formula; symmetry; functional; largest spin moment on one atom [μB]
CrBa2P2O9; P21/m, No. 11; r2SCAN meta-GGA; 2.210